{"compound": "hydroxylated α-cristobalite SiO2(101) (single silanols, 4.9 OH/nm²)", "system": "band of the twist of CH2 bonded to two C (the higher in wavenumber of 2 such; one mode per cell) at the reacting site after the step O-H* + SiMe3(NC4H8) → O-SiMe2(NC4H8)* + CH4, 1.6 nm² surface cell", "method": "r2SCAN+rVV10", "remark": "not checked against measurements; the product may have lower forms", "out-of-plane IR intensity per cell [km/mol]": 0.5}